Simulation summary

cubic hafnium monocarbide in Fm-3m, no. 225, Zn interstitial (Zn_i)
functional: PBEsol on r2SCAN geometries
remark: not checked against measurements
solution energy (against bulk Zn): 6.39 eV

amorphous carbon-doped silicon oxide (SiCOH) with a methyl/Si molar ratio of unity (represented by Si22C22O33H66), one Kr atom, solute at rest in its lowest-energy site in one amorphous cell, centred 2.41 Å from the nearest atom of the solute-free host, minimum solute–host separation r(Kr–H) = 2.82 Å
functional: r2SCAN+rVV10
remark: the glass is a bond-switching model
harmonic wavenumber of the guest with the glass held still (highest mode): 60 cm-1
harmonic wavenumber of the guest with the glass held still (2nd highest mode): 60 cm-1
harmonic wavenumber of the guest with the glass held still (3rd highest mode): 50 cm-1

hydroxylated hexagonal La2O3(0001) (10.0 OH/nm²), surface O atom (bonded to H and 2 La; 0.1 Å above the adsorbate-free surface's top heavy atom) beside reacted HCOOH (split into CHO2 (on La) and H (on O)), θ = 0.83 nm⁻²
functional: r2SCAN on r2SCAN+rVV10 geometries
remark: one of several forms of this termination; the surface is metastable, as it has a lower form; other products may be lower
Bader charge of O (ground state): -1.35 e

rearranged form of bare monoclinic HfO2(001), then modified (added HCl: 2.8 per nm²), recoil ejection of HfCl from the surface, kick along the outward normal to the group HfCl as a whole, which has 5 Hf-O bonds to the surface and whose Hf lies 2.05 Å below the highest atom, 1.06 nm² cell at 0 K, one trajectory after a recoil of 17.85 eV
functional: r2SCAN molecular dynamics
gain in potential energy (at 122.8 fs): 10.97 eV
gain in potential energy (at 157.3 fs): 11.47 eV
gain in potential energy (at 196.3 fs): 12.48 eV
gain in potential energy (at 236.8 fs): 13.13 eV
gain in potential energy (at 282.94 fs): 13.35 eV

cubic Sc2O3 in Ia-3, interstitial W
functional: r2SCAN with HSE06 band edges
remark: a lower state may be missing; a further charge may be stable
highest stable charge: 6 e
lowest stable charge: 0.00 e

Si nitride Si-N bond cleavage by NH2O⁻ (Si(NHSiH3)3-NH2 cluster, aqueous phase), associative attack at 1 molar etchant, with 3 more water molecules included explicitly
functional: LC-ωPBE-D3(BJ)/SMD//B3LYP-D4
remark: this method missed its lab check
Gibbs energy of the third intermediate relative to the separated reactants (adduct, 25 °C): 31.1 kJ/mol
Gibbs energy of the fourth transition state relative to the separated reactants (Si-N breaks, 25 °C): 36.7 kJ/mol
Gibbs energy of the product complex relative to the separated reactants (25 °C): -20.9 kJ/mol

hexagonal cobalt metal in P63/mmc, no. 194, randomly distributed O interstitials, concentration of 3.1 per 100 lattice sites, magnetic moments initialized parallel, no lattice vibrations, isotropic average
functional: PBEsol + Kubo-Greenwood
remark: not checked against measurements; functionals differ widely on it
residual resistivity of one spin channel alone (spin parallel to the starting moments): 95 μΩ cm
residual resistivity of one spin channel alone (spin antiparallel to the starting moments): 62 μΩ cm

bare Ge(100), with buckled dimers (p(2×2)), surface Ge atom (bonded to 3 Ge, and to O of the adsorbate; 0.7 Å below the adsorbate-free surface's top heavy atom) beside intact adsorbed AlMe2(OiPr), coverage 0.78 per nm²
functional: r2SCAN+rVV10
shortest bond length Ge-Ge: 2.46 Å
longest bond length Ge-Ge: 2.53 Å
bond length Ge-O (to the adsorbate): 1.93 Å

the gas-phase oxidative addition Ir(Me-amd)(CO) + HI → IrH(Me-amd)I(CO), Me-amd: N,N'-dimethylacetamidinate
functional: PBE0-D3(BJ)//ωB97X-D3(BJ)
remark: the same calculation in ωB97M-V missed its lab check on transition metals' reaction enthalpies
reaction enthalpy at 298 K: -254.7 kJ/mol

interstitial-type O defect near the boundary of non-crystalline HfO2 on non-crystalline InGaZnO4, 0.8 Å into amorphous HfO2 from interface 2, bonded to 1 Hf + 1 In + 1 O at charge 0 and to 3 Hf + 1 In at charge -2
functional: TASK
remark: one site in one model; a metastable level in HSE06; not converged with the cell's size; the same calculation in HSE06 missed its lab check
transition level above valence band of amorphous InGaZnO4 (-1/-2): 1.22 eV

MoN in Pnma, dissolved Sn, rich limits set by the pure elements or spontaneous vacancies, ignoring other compounds
functional: RPBE on r2SCAN geometries
remark: the same calculation in r2SCAN missed its lab check; the perfect host can distort, which makes this less sure; this route is in doubt
equilibrium activation energy of diffusion by Mo vacancies, from its most stable site (Mo-rich): 2.30 eV
equilibrium activation energy of diffusion by Mo vacancies, from its most stable site (N-rich): 1.86 eV

Cl–H bond cleavage in HCl* on Si-terminated Mo3Si(110) precovered to 11.8 O per nm², slab area 1.35 × 10⁻¹⁴ cm² per cell
functional: r2SCAN+rVV10//rev-vdW-DF2
remark: the same calculation in rev-vdW-DF2 missed its lab check on clean surfaces' barriers; the layer has a lower arrangement that the search missed; the surface itself rearranges
energy of the transition state relative to the gas-phase reactant: 0.21 eV